Relaxed structures from a DFT study of I on As's site in GaAlAs2 (P-4m2)

They can include metastable forms and reference structures, such as a clean host or a free molecule. Learned potentials proposed many of the starting structures, and made any amorphous part.

A periodic cell (Al12As23Ga12I, charge +2), relaxed in r2SCAN with forces of up to 0.11 eV/Å left:
48
Lattice="-4.0142 -8.0284 -5.6691 4.0142 -8.0284 5.6691 -8.0284 4.0142 5.6691" pbc="T T T"
Al -6.288 -6.024 -2.638
As -2.062 -12.035 -1.466
As -6.014 -8.067 -1.39
As -2.005 -8.067 -1.383
As -6.021 -3.979 -1.385
As -2.001 -3.966 -1.383
Ga -4.036 -12.007 0.006
Ga -4.013 -8.012 0.035
Ga -8.027 -4.034 0.042
Ga -4.009 -4.028 0.029
I 0 -14.051 1.423
As -4.027 -10.027 1.428
As -8.007 -6.042 1.422
As -3.99 -6.018 1.434
As 0.001 -6.024 1.433
As -7.997 -1.996 1.401
As -4.018 -2.023 1.428
As -0.003 -2.043 1.449
As -0.012 -10.001 1.454
Al -6.048 -10.034 2.805
Al -2.04 -10.029 2.841
Al -10.011 -6.002 2.805
Al -5.998 -6.001 2.82
Al -1.994 -6.02 2.85
Al -6.008 -2.011 2.848
Al -2.029 -2.014 2.835
Al -9.765 -2.001 3.046
As -5.964 -12.046 4.207
As -5.966 -8.028 4.209
As -2.004 -8.031 4.244
As 1.945 -8.034 4.2
As -6.021 -4.017 4.244
As -2.003 -4.011 4.239
As -6.02 0 4.239
Ga -8.028 -7.691 5.418
Ga -8.032 3.674 5.408
Ga -4.011 -4.016 5.648
Ga -0.019 -8.071 5.68
Ga -3.992 -8.001 5.678
Ga -8.003 -3.995 5.682
Ga -8 -0.024 5.684
Ga -4.031 -0.011 5.671
As -0.017 -6.024 7.039
As -4.003 -6.006 7.078
As -4.018 -2.018 7.067
Al -5.999 -6.035 8.468
Al -2.001 -6.042 8.48
Al -6.002 -2.006 8.47

A periodic cell (Al12As23Ga12I), relaxed in r2SCAN with forces of up to 0.16 eV/Å left:
48
Lattice="-4.0142 -8.0284 -5.6691 4.0142 -8.0284 5.6691 -8.0284 4.0142 5.6691" pbc="T T T"
Al -6.254 -6.013 -2.677
As -2.05 -12.032 -1.468
As -6.03 -8.058 -1.402
As -1.985 -8.066 -1.408
As -5.997 -3.978 -1.397
As -1.99 -4.01 -1.38
Ga -4.002 -8.008 -0.005
Ga -8.021 -3.982 0.007
Ga -3.987 -4.014 0.024
Ga 0.017 -4.096 0.069
I -0.013 -14.131 1.401
As -3.987 -10.014 1.393
As -0.002 -6.096 1.447
As -8.027 -6.008 1.4
As -3.999 -6.019 1.426
As -0.014 -2.061 1.436
As -8.001 -1.97 1.421
As -4.013 -1.996 1.422
As 0.073 -10.046 1.484
Al -5.999 -10.011 2.795
Al -1.993 -10.032 2.818
Al -10.05 -6.017 2.788
Al -6.02 -5.976 2.806
Al -1.999 -2.019 2.819
Al -2.001 -6.04 2.856
Al -6.001 -1.975 2.851
Al -9.841 -2.003 2.996
As -5.993 -7.996 4.189
As -2.024 -8.048 4.25
As -6.032 -3.994 4.231
As -2.005 -4.011 4.228
As -5.957 -11.91 4.256
As 1.937 -7.956 4.287
As -6.026 0.01 4.263
Ga -8.014 2.823 4.792
Ga -8.037 -7.74 5.464
Ga -4.012 -4.004 5.626
Ga -4.016 -7.991 5.658
Ga -0.032 -8.008 5.689
Ga -8.002 -4.054 5.699
Ga -0.017 -4.01 5.679
Ga -4.037 -0.016 5.683
As -4.003 -5.984 7.03
As -0.089 -6.01 7.117
As -4.011 -2.02 7.089
Al -6.018 -2.032 8.499
Al -5.887 -5.973 8.591
Al -2.114 -5.947 8.597

A periodic cell (Al12As23Ga12I, charge -2), relaxed in r2SCAN with forces of up to 0.21 eV/Å left:
48
Lattice="-4.0142 -8.0284 -5.6691 4.0142 -8.0284 5.6691 -8.0284 4.0142 5.6691" pbc="T T T"
I -4.473 -6.778 -4.178
Al -1.986 -10.072 -2.734
Al -6.388 -6.055 -2.597
As -2.017 -7.842 -1.608
As -2.032 -3.97 -1.468
As -6.001 -3.97 -1.424
As -6.111 -8.085 -1.293
As -1.758 -12.062 -1.249
Ga -3.946 -7.967 -0.071
Ga -0.066 -8 -0.087
Ga -3.899 -12.048 -0.031
Ga -0.016 -4.133 0.011
Ga -8.028 -3.962 -0.013
Ga -3.973 -3.987 -0.012
As -3.969 -9.991 1.344
As -0.004 -9.952 1.376
As 0.033 -6.088 1.429
As -8.046 -5.982 1.418
As -3.982 -5.979 1.399
As -4 -1.987 1.42
As -7.991 -1.942 1.373
As 0.021 -2.166 1.491
Al -10.179 -1.649 2.458
Al -5.953 -9.968 2.779
Al -1.984 -10.007 2.781
Al 1.968 -9.921 2.839
Al -1.973 -6.003 2.819
Al -6.005 -5.944 2.779
Al -6.006 -1.965 2.828
Al 2.018 -5.963 2.918
Al -1.994 -2.013 2.853
As -5.923 -7.947 4.121
As -1.946 -8.016 4.209
As -6.022 -3.969 4.219
As -5.976 -11.86 4.263
As 1.954 -7.968 4.281
As -1.969 -4.016 4.253
As -6.018 0.002 4.266
Ga -8.02 2.759 4.815
Ga -3.947 -7.991 5.566
Ga -4.002 -4.017 5.648
Ga -0.002 -7.98 5.711
Ga -4.076 -0.047 5.783
Ga -7.32 -8.119 6.173
As -4.07 -6.01 7.04
As -0.186 -5.985 7.146
As -4.022 -2.058 7.148
Al -2.2 -5.928 8.632

A periodic cell (Al12As23Ga12I, charge -4), relaxed in r2SCAN with forces of up to 0.19 eV/Å left:
48
Lattice="-4.0142 -8.0284 -5.6691 4.0142 -8.0284 5.6691 -8.0284 4.0142 5.6691" pbc="T T T"
I -3.973 -5.838 -3.127
Al -2.154 -9.876 -3.026
Al -1.584 -5.922 -2.236
Al -7.141 -5.959 -2.068
As -2.088 -11.98 -1.732
As -1.853 -8.156 -1.317
As -6.082 -8.065 -1.32
As -6.112 -3.873 -1.248
As -1.808 -3.794 -1.131
Ga -3.968 -8.035 -0.032
Ga -3.983 -3.931 0.037
Ga -8.155 -3.934 0.088
Ga 0.083 -8.403 0.183
Ga 0.137 -3.673 0.513
As -0.056 -6.183 1.174
As -0.029 -1.254 1.212
As 0.057 -10.557 1.337
As -3.938 -10.087 1.315
As -8.07 -6.026 1.381
As -4.006 -6.015 1.385
As -8.075 -1.938 1.528
As -4.04 -1.923 1.472
Al -5.933 -10.073 2.728
Al -1.927 -6.06 2.741
Al 1.835 -6.071 2.667
Al -1.91 -1.843 2.721
Al -1.936 -10.137 2.762
Al -6.035 -6.023 2.779
Al -6.052 -1.987 2.933
As 1.931 -8.073 4.032
As -5.969 -8.066 4.126
As -2.013 -8.084 4.147
As -1.962 -3.962 4.063
As -6.036 -11.985 4.203
As -6.014 -4.078 4.244
As -6.117 -0.022 4.345
Ga -8.145 -11.243 5.329
Ga -8.121 -8.632 5.282
Ga 0.046 -4.02 5.472
Ga -3.993 -8.03 5.647
Ga 0.018 -8.043 5.554
Ga -3.936 -4.07 5.601
Ga -4.087 -0.098 5.709
As 0.105 -6 6.868
As -3.849 -6.053 7.091
As -4.029 -2.108 7.096
Al -5.962 -6.155 8.417
Al -1.704 -6.059 8.624

A periodic cell (Al12As23Ga12I, charge -3, atomic moments summing to 0.5 μB), relaxed in r2SCAN with forces of up to 0.11 eV/Å left:
48
Lattice="-4.0142 -8.0284 -5.6691 4.0142 -8.0284 5.6691 -8.0284 4.0142 5.6691" pbc="T T T"
I -4.625 -6.864 -4.224
Al -2 -10.062 -2.707
Al -6.403 -6.048 -2.597
As -2.015 -7.828 -1.602
As -1.973 -3.965 -1.464
As -5.986 -3.967 -1.419
As -1.782 -12.07 -1.263
As -6.113 -8.078 -1.282
Ga -3.943 -7.961 -0.067
Ga -0.07 -8.032 -0.075
Ga -3.908 -12.044 -0.029
Ga -0.002 -4.129 0.03
Ga -3.93 -3.972 -0.029
Ga -8.011 -3.941 0.012
Ga -8.081 -8.063 0.138
As -3.964 -9.987 1.346
As -0.016 -10.027 1.332
As 0.037 -6.098 1.428
As -8.043 -5.972 1.447
As -3.972 -5.966 1.392
As -3.974 -1.978 1.417
As -7.972 -1.929 1.4
As 0.038 -2.175 1.494
Al -10.202 -1.664 2.475
Al -5.94 -9.961 2.796
Al -1.963 -10.011 2.771
Al 1.935 -9.961 2.791
Al -5.988 -5.955 2.789
Al -1.967 -6.008 2.822
Al -5.982 -1.962 2.827
Al 2.009 -5.973 2.919
Al -1.972 -2.001 2.851
As -5.938 -7.946 4.131
As -1.947 -8.025 4.208
As 1.925 -8.014 4.231
As -6.023 -3.97 4.22
As -5.974 -11.848 4.292
As -1.975 -4.012 4.25
As -6.001 0 4.279
Ga -8.054 2.729 4.799
Ga -3.959 -7.999 5.561
Ga -4.006 -4.012 5.648
Ga 0.002 -7.967 5.712
Ga -7.459 -8.282 6.131
As -4.069 -6.012 7.03
As -0.223 -5.97 7.16
As -4.017 -2.058 7.161
Al -2.228 -5.917 8.659

A periodic cell (Al12As23Ga12I, charge -1, atomic moments summing to 0.5 μB), relaxed in r2SCAN with forces of up to 0.12 eV/Å left:
48
Lattice="-4.0142 -8.0284 -5.6691 4.0142 -8.0284 5.6691 -8.0284 4.0142 5.6691" pbc="T T T"
I -4.062 -6.376 -4.16
Al -6.247 -6.031 -2.656
As -1.993 -12.02 -1.464
As -6.036 -8.063 -1.363
As -1.971 -8.063 -1.393
As -5.983 -3.97 -1.415
As -1.968 -3.999 -1.42
Ga -3.979 -12.033 -0.01
Ga 0.02 -8.053 0.047
Ga -3.988 -8.004 0.014
Ga -8.004 -3.965 0.001
Ga -3.955 -4 0
Ga -8.041 -8.046 0.052
Ga 0.037 -4.056 0.062
As -3.97 -10.018 1.395
As 0.061 -10.027 1.448
As 0.012 -6.058 1.428
As -8.031 -5.987 1.403
As -3.989 -5.996 1.416
As -8.004 -1.954 1.419
As -4.003 -1.992 1.422
As -0.011 -2.019 1.435
Al -5.977 -9.996 2.79
Al -1.966 -10.009 2.808
Al -10.05 -6.017 2.803
Al -6.011 -5.969 2.794
Al -1.984 -6.034 2.845
Al 2.008 -6.023 2.836
Al -5.996 -1.971 2.847
Al -1.987 -2.005 2.829
Al -9.855 -2.015 2.991
As -5.978 -7.975 4.141
As -6.037 -3.988 4.231
As -1.986 -4.009 4.229
As -5.946 -11.901 4.252
As -2.008 -8.037 4.252
As 1.938 -7.95 4.281
As -5.999 0.017 4.26
Ga -8.015 2.814 4.762
Ga -4.022 -7.982 5.629
Ga -7.969 -7.889 5.572
Ga -4.005 -4.002 5.616
Ga -0.021 -8.001 5.697
As -4.005 -5.979 7.027
As -0.077 -5.999 7.118
As -4.007 -2.038 7.102
Al -5.928 -5.953 8.555
Al -2.104 -5.939 8.591

A periodic cell (Al12As23Ga12I, charge +1, atomic moments summing to 0.4 μB), relaxed in r2SCAN:
48
Lattice="-4.0142 -8.0284 -5.6691 4.0142 -8.0284 5.6691 -8.0284 4.0142 5.6691" pbc="T T T"
Al -6.245 -6.015 -2.667
As -2.056 -12.034 -1.474
As -6.027 -8.058 -1.399
As -1.994 -8.061 -1.4
As -6.007 -3.98 -1.389
As -1.999 -3.984 -1.383
Ga -4.007 -8.016 0.01
Ga 0.016 -4.078 0.041
Ga -8.017 -4.003 0.031
Ga -3.997 -4.023 0.033
I 0.002 -14.093 1.406
As -4.007 -10.026 1.403
As -0.004 -6.075 1.432
As -8.02 -6.019 1.412
As -3.996 -6.025 1.429
As -0.012 -2.077 1.449
As -8.001 -1.986 1.424
As -4.016 -2.006 1.425
As 0.011 -10.04 1.453
Al -6.02 -10.016 2.797
Al -2.024 -10.032 2.832
Al -10.032 -6.006 2.796
Al -6.01 -5.987 2.815
Al -2.018 -2.017 2.832
Al -1.997 -6.031 2.851
Al -6.002 -1.992 2.858
Al -9.823 -1.995 3.014
As -5.932 -11.995 4.2
As -5.982 -8.01 4.202
As -2.017 -8.039 4.248
As 1.924 -8.011 4.206
As -6.021 -4.008 4.246
As -2.007 -4.015 4.236
As -6.025 0.011 4.255
Ga -8.019 3.131 5.015
Ga -8.038 -7.736 5.441
Ga -4.005 -8.005 5.674
Ga -0.021 -8.045 5.678
Ga -8.005 -4.037 5.688
Ga -4.006 -4.015 5.652
Ga -0.017 -4.002 5.671
Ga -4.033 -0.01 5.678
As -4.005 -6.004 7.068
As -0.031 -6.028 7.07
As -4.014 -2.015 7.081
Al -5.978 -6.014 8.506
Al -2.027 -6.004 8.519
Al -6.015 -2.014 8.475

A periodic cell (Al12As23Ga12I, charge -2), relaxed in r2SCAN with forces of up to 0.12 eV/Å left:
48
Lattice="-4.0142 -8.0284 -5.6691 4.0142 -8.0284 5.6691 -8.0284 4.0142 5.6691" pbc="T T T"
Al -6.224 -5.992 -2.717
As -2.109 -12.13 -1.41
As -6.051 -8.035 -1.416
As -2.023 -8.024 -1.396
As -1.993 -3.987 -1.384
As -6.007 -3.949 -1.42
Ga -4.029 -7.955 0.001
Ga -8.032 -3.966 -0.038
Ga -3.999 -3.997 0.013
Ga -0.029 -8.006 0.08
Ga -0.007 -4.025 0.101
I -0.03 -14.017 1.414
As 0.022 -10.052 1.442
As -4.004 -10.002 1.363
As -8.049 -5.979 1.352
As -8.02 -1.977 1.431
As -4.021 -1.969 1.416
As -4.087 -5.971 1.455
As -0.056 -6.024 1.48
As 0.036 -1.998 1.478
Al -5.993 -9.978 2.775
Al -1.995 -10.003 2.79
Al 1.963 -6.034 2.844
Al -1.99 -2 2.806
Al 2.037 -9.98 2.878
Al -9.967 -6.071 2.906
Al -6.137 -5.997 2.899
Al -2.068 -6.008 2.858
Al -6.017 -1.963 2.852
Al -9.916 -1.989 2.967
As -5.966 -11.881 4.228
As -5.964 -8.049 4.207
As -2.042 -8.026 4.248
As -2.068 -3.988 4.235
As 1.923 -7.976 4.271
As -6.08 -3.941 4.257
As -6.058 0.017 4.269
Ga -8.067 -6.831 4.765
Ga -8.024 2.85 4.813
Ga -4.069 -3.98 5.639
Ga -4.031 -8.003 5.654
Ga -0.045 -7.973 5.672
Ga -0.056 -4.022 5.665
Ga -4.053 0.011 5.666
As -4.047 -5.981 7.035
As -0.136 -6.005 7.146
As -4.043 -1.991 7.1
Al -2.172 -5.938 8.626

A periodic cell (Al12As23Ga12I, charge -2), relaxed in r2SCAN with forces of up to 0.18 eV/Å left:
48
Lattice="-4.0142 -8.0284 -5.6691 4.0142 -8.0284 5.6691 -8.0284 4.0142 5.6691" pbc="T T T"
I -4.461 -6.767 -4.18
Al -1.995 -10.075 -2.736
Al -6.387 -6.063 -2.602
As -2.021 -7.849 -1.599
As -2.039 -3.977 -1.461
As -6.008 -3.979 -1.425
As -1.77 -12.062 -1.258
As -6.114 -8.092 -1.298
Ga -3.954 -7.976 -0.068
Ga -0.07 -8.008 -0.08
Ga -3.906 -12.057 -0.039
Ga -0.024 -4.132 0.015
Ga -8.035 -3.974 -0.014
Ga -3.982 -3.995 -0.009
As -3.975 -10.003 1.342
As -0.008 -9.955 1.386
As 0.024 -6.09 1.429
As -8.053 -5.992 1.417
As -3.991 -5.987 1.401
As -7.995 -1.954 1.371
As -4.009 -1.993 1.419
As 0.013 -2.164 1.491
Al -10.164 -1.673 2.485
Al -5.961 -9.978 2.774
Al -1.992 -10.015 2.782
Al 1.969 -9.925 2.847
Al -6.014 -5.955 2.783
Al -1.98 -6.01 2.82
Al -6.013 -1.972 2.829
Al 2.01 -5.965 2.916
Al -2.002 -2.02 2.851
As -5.933 -7.961 4.122
As -1.951 -8.024 4.209
As -6.03 -3.977 4.219
As -5.982 -11.869 4.259
As 1.952 -7.968 4.283
As -1.98 -4.022 4.251
As -6.027 -0.003 4.264
Ga -8.024 2.753 4.814
Ga -3.955 -8.002 5.563
Ga -4.01 -4.027 5.648
Ga -0.005 -7.987 5.708
Ga -4.082 -0.053 5.777
Ga -7.283 -8.117 6.207
As -4.074 -6.021 7.038
As -0.187 -5.993 7.142
As -4.031 -2.064 7.143
Al -2.2 -5.936 8.625

A periodic cell (Al12As23Ga12I, charge -1, atomic moments summing to 0.5 μB), relaxed in r2SCAN with forces of up to 0.12 eV/Å left:
48
Lattice="-4.0142 -8.0284 -5.6691 4.0142 -8.0284 5.6691 -8.0284 4.0142 5.6691" pbc="T T T"
Al -6.226 -5.997 -2.685
As -2.107 -12.112 -1.422
As -6.051 -8.044 -1.404
As -2.017 -8.011 -1.387
As -1.999 -3.963 -1.388
As -6.028 -3.943 -1.412
Ga -4.031 -7.959 0.014
Ga -8.043 -3.985 -0.016
Ga -4.015 -4.012 0.018
Ga -0.019 -7.996 0.068
Ga -0.013 -4.016 0.089
As -8.038 -5.996 1.345
I -0.042 -13.993 1.415
As -4.018 -10.009 1.372
As -0.018 -10.036 1.422
As -8.039 -1.988 1.43
As -4.02 -1.989 1.415
As -4.095 -5.978 1.463
As -0.058 -6.008 1.462
As 0.053 -2.007 1.479
Al -6.018 -9.99 2.774
Al -2.012 -9.995 2.798
Al 1.992 -10.008 2.819
Al -2.067 -5.998 2.85
Al 1.964 -6.007 2.828
Al -6.023 -1.98 2.842
Al -1.996 -1.995 2.808
Al -9.926 -6.043 2.912
Al -6.149 -6.019 2.917
Al -9.917 -1.977 2.984
As -5.958 -11.959 4.174
As -5.963 -8.085 4.222
As -2.023 -8.014 4.248
As 1.918 -8.001 4.201
As -2.06 -3.987 4.24
As -6.072 -3.951 4.255
As -6.076 0.005 4.255
Ga -8.052 -6.886 4.795
Ga -8.028 3.171 5.029
Ga -4.063 -3.981 5.646
Ga -4.019 -8.017 5.653
Ga -0.025 -8.011 5.676
Ga -0.048 -4.011 5.661
Ga -4.064 0.002 5.656
As -4.046 -5.999 7.05
As -0.077 -6.018 7.106
As -4.051 -1.99 7.088
Al -2.11 -5.993 8.553

A periodic cell (Al24As47Ga24I, charge +2), relaxed in r2SCAN:
96
Lattice="8.0284 0 -11.3381 4.0142 12.0426 -5.6691 8.0284 4.0142 11.3381" pbc="T T T"
As 10.048 8.034 -12.763
As 10.036 12.003 -12.722
As 14.061 12.003 -12.721
Ga 12.054 8.042 -11.343
Ga 12.049 12.049 -11.298
I 8.03 2.012 -9.911
As 12.061 6.04 -9.915
As 8.038 6.088 -9.889
As 8.048 10.036 -9.912
As 12.05 10.032 -9.911
As 16.045 14.039 -9.931
Al 10.073 6.033 -8.505
Al 10.051 10.035 -8.494
Al 14.055 10.036 -8.498
Al 14.062 14.048 -8.491
Al 10.312 2.006 -8.299
As 6.024 4.051 -7.051
As 6.035 8.022 -7.093
As 10.047 8.027 -7.089
As 14.054 8.029 -7.095
As 6.075 12.03 -7.128
As 10.042 12.045 -7.09
As 14.051 12.043 -7.093
As 10.046 4.051 -7.049
Ga 8.044 8.015 -5.675
Ga 12.057 8.028 -5.673
Ga 8.058 12.01 -5.655
Ga 12.049 12.043 -5.674
Ga 16.054 12.031 -5.681
Ga 8.036 4.005 -5.626
Ga 12.077 4.026 -5.639
As 12.033 10.036 -4.263
As 16.063 10.034 -4.254
As 12.058 14.047 -4.258
As 4.017 2.005 -4.243
As 8.033 2.005 -4.224
As 4.036 6.015 -4.243
As 8.04 6.024 -4.239
As 12.051 6.034 -4.234
As 4.024 9.966 -4.221
As 8.049 10.016 -4.247
As 16.048 14.029 -4.249
Al 14.077 6.021 -2.866
Al 14.039 10.063 -2.876
Al 6.016 2.007 -2.824
Al 6.038 6.02 -2.825
Al 10.046 6.019 -2.825
Al 6.059 10.021 -2.837
Al 10.051 10.032 -2.828
Al 14.047 14.047 -2.834
Al 18.04 14.041 -2.845
Al 10.075 14.051 -2.831
As 2.064 4.026 -1.457
As 14.007 4.001 -1.461
As 14.007 8.041 -1.461
As 6.03 4.012 -1.418
As 10.037 4.014 -1.416
As 6.03 8.029 -1.421
As 10.04 8.025 -1.421
As 10.042 12.042 -1.428
As 14.049 12.04 -1.428
Ga 16.062 8.407 -0.257
Ga 4.046 4.046 0.016
Ga 8.033 4.014 0.007
Ga 12.025 3.978 0.012
Ga 8.035 8.025 0.001
Ga 12.025 8.057 0.011
Ga 8.064 12.013 0.023
Ga 12.044 12.048 -0.012
Ga 16.06 12.088 -0.027
Ga 16.03 16.05 0.019
As 4.057 2.005 1.4
As 8.024 6.022 1.416
As 12.013 6.018 1.396
As 8.032 10.016 1.434
As 12.036 10.049 1.42
As 12.045 14.049 1.413
Al 6.035 6.024 2.841
Al 10.011 6.022 2.837
Al 10.034 10.032 2.839
Al 14.026 10.042 2.826
Al 10.024 14.017 2.797
Al 14.061 14.018 2.801
Al 13.783 6.02 3.038
As 6.024 4.014 4.245
As 10.039 4.013 4.24
As 10.035 8.027 4.246
As 10.035 12.039 4.244
Ga 12.047 15.682 5.416
Ga 12.047 11.994 5.644
Ga 8.033 4.005 5.653
Ga 8.026 8.036 5.658
Ga 12.015 8.03 5.688
As 8.035 6.018 7.064
Al 10.021 6.021 8.472
Al 10.05 10.065 8.472

A periodic cell (Al24As47Ga24I), relaxed in r2SCAN:
96
Lattice="8.0284 0 -11.3381 4.0142 12.0426 -5.6691 8.0284 4.0142 11.3381" pbc="T T T"
As 10.025 8.031 -12.761
As 10.025 11.995 -12.729
As 14.054 11.995 -12.734
Ga 12.042 8.039 -11.358
Ga 8.028 8.06 -11.339
Ga 8.005 11.998 -11.306
Ga 12.041 12.046 -11.315
I 8.029 1.902 -9.957
As 12.051 6.038 -9.92
As 8.022 6.058 -9.885
As 7.982 10.012 -9.881
As 12.041 10.029 -9.915
As 16.099 14.031 -9.885
Al 10.058 6.029 -8.504
Al 10.019 10.033 -8.521
Al 14.055 10.038 -8.507
Al 14.075 14.046 -8.503
Al 10.238 2.001 -8.335
As 6.028 4.043 -7.066
As 10.043 4.044 -7.054
As 6.015 8.016 -7.074
As 10.03 8.033 -7.1
As 14.05 8.035 -7.092
As 10.073 12.029 -7.09
As 14.067 12.04 -7.094
As 6.11 12.114 -7.075
Ga 8.023 8.012 -5.681
Ga 12.035 8.027 -5.687
Ga 8.073 12.036 -5.678
Ga 12.068 12.041 -5.677
Ga 16.071 12.03 -5.679
Ga 8.032 4.01 -5.629
Ga 12.067 3.998 -5.628
Ga 4.017 7.966 -5.615
As 4.021 1.987 -4.26
As 12.036 6.037 -4.258
As 8.034 10.025 -4.261
As 12.034 10.033 -4.262
As 16.056 14.049 -4.262
As 8.033 2.003 -4.225
As 4.021 5.953 -4.224
As 8.034 6.023 -4.228
As 4.019 9.992 -4.214
As 16.057 10.029 -4.246
As 12.047 14.037 -4.238
Al 14.039 6.014 -2.855
Al 6.022 10.006 -2.856
Al 14.04 10.062 -2.862
Al 18.068 14.03 -2.861
Al 6.012 1.992 -2.826
Al 6.023 6 -2.818
Al 10.046 6.016 -2.821
Al 10.03 10.027 -2.844
Al 14.061 14.048 -2.841
Al 10.056 14.051 -2.811
As 14.002 8.044 -1.456
As 2.038 4.015 -1.446
As 6.012 3.995 -1.409
As 10.003 4.008 -1.417
As 13.963 4.09 -1.41
As 6.032 8.017 -1.421
As 10.037 8.028 -1.416
As 10.026 12.027 -1.43
As 14.058 12.043 -1.43
Ga 16.047 8.321 -0.203
Ga 4.022 4.028 0.022
Ga 8.013 3.995 0.009
Ga 12.004 4.017 -0.006
Ga 8.028 8.013 0.007
Ga 12.026 8.063 0.022
Ga 8.044 12.044 0.025
Ga 12.041 12.065 -0.03
As 4.048 2.005 1.424
As 8.024 6.007 1.426
As 12.011 6.033 1.418
As 8.033 10.023 1.42
As 12.025 10.066 1.423
As 12.042 14.056 1.376
Al 6.023 6.028 2.84
Al 10.017 6.021 2.85
Al 14.023 10.05 2.839
Al 10.023 10.044 2.853
Al 10.113 14.088 2.9
Al 13.969 14.086 2.901
Al 13.844 6.014 3.002
As 6.017 4.027 4.249
As 10.044 4.01 4.241
As 10.033 8.027 4.251
As 10.048 12.034 4.267
Ga 12.044 14.887 4.803
Ga 8.032 4.011 5.648
Ga 8.026 8.025 5.672
Ga 12.03 7.996 5.679
As 8.029 6.016 7.086
Al 10.046 6.005 8.483
Al 10.039 10.049 8.495

A periodic cell (Al24As47Ga24I, charge -1, atomic moments summing to 0.5 μB), relaxed in r2SCAN:
96
Lattice="8.0284 0 -11.3381 4.0142 12.0426 -5.6691 8.0284 4.0142 11.3381" pbc="T T T"
As 10.02 8.038 -12.749
As 10.031 12.012 -12.748
As 14.052 12.006 -12.744
Ga 12.029 8.04 -11.357
Ga 8.034 8.083 -11.283
Ga 12.039 12.037 -11.322
I 8.027 2.035 -9.96
As 12.046 6.024 -9.932
As 8.03 6.057 -9.891
As 12.042 10.031 -9.907
As 8.021 10.081 -9.889
As 16.059 14.034 -9.926
Al 10.033 6.044 -8.527
Al 14.05 10.04 -8.498
Al 6.006 10.054 -8.479
Al 10.03 10.053 -8.497
Al 10.182 2.004 -8.381
As 10.03 4.044 -7.083
As 6.006 4.057 -7.076
As 6.006 8.028 -7.085
As 10.053 8.04 -7.095
As 14.04 8.027 -7.096
As 6.121 12.08 -7.117
As 10.068 12.053 -7.079
As 14.053 12.056 -7.101
Ga 4.009 0.003 -5.655
Ga 8.018 4.016 -5.66
Ga 12.041 4.011 -5.667
Ga 8.03 8.017 -5.699
Ga 12.042 8.067 -5.656
Ga 8.071 12.037 -5.653
Ga 12.064 12.033 -5.653
Ga 16.071 12.022 -5.707
Ga 4.003 4.029 -5.642
Ga 4.022 7.964 -5.632
As 4.028 2.009 -4.268
As 12.03 6.026 -4.277
As 8.047 10.02 -4.257
As 16.06 10.033 -4.294
As 16.05 14.028 -4.256
As 8.024 2.009 -4.247
As 3.973 5.996 -4.202
As 8.027 6.026 -4.247
As 4.015 9.972 -4.213
As 12.094 10.055 -4.213
As 12.054 14.05 -4.241
Al 2.029 2.021 -2.862
Al 14.023 6.032 -2.862
Al 6.037 10.017 -2.851
Al 6.016 2.012 -2.828
Al 10.039 2.011 -2.844
Al 6.008 6.011 -2.842
Al 10.041 6.026 -2.836
Al 10.059 10.028 -2.846
Al 14.139 10 -2.762
Al 17.986 9.992 -2.766
Al 10.061 14.045 -2.809
Al 14.052 14.038 -2.821
Al 18.056 14.029 -2.843
As 13.953 4.033 -1.467
As 2.091 3.939 -1.408
As 6.056 4.015 -1.414
As 10.037 4.017 -1.423
As 6.013 8.021 -1.427
As 10.004 8.029 -1.417
As 13.955 7.954 -1.413
As 10.039 12.027 -1.419
As 14.063 12.053 -1.4
Ga 16.053 9.177 -0.866
Ga 4.051 4.008 -0.007
Ga 8.045 4.01 0.005
Ga 12.019 4.001 0.02
Ga 8.006 8.02 -0.001
Ga 12.004 8.022 -0.001
Ga 8.04 12.027 0.008
Ga 12.052 12.057 -0.009
As 4.051 2.007 1.437
As 8.027 6.018 1.428
As 12.014 6.017 1.434
As 8.03 10.025 1.428
As 12.039 10.038 1.412
As 12.044 14.06 1.414
Al 6.011 6.025 2.83
Al 10.043 10.039 2.837
Al 14.057 10.06 2.812
Al 10.045 14.05 2.835
Al 10.022 6.018 2.857
Al 13.902 6.028 2.967
As 10.044 8.03 4.246
As 10.059 12.043 4.244
As 6.024 4.023 4.252
As 10.039 4.011 4.252
Ga 12.046 15.193 5.021
Ga 8.025 8.037 5.648
Ga 8.033 4.023 5.673
As 8.026 6.034 7.091
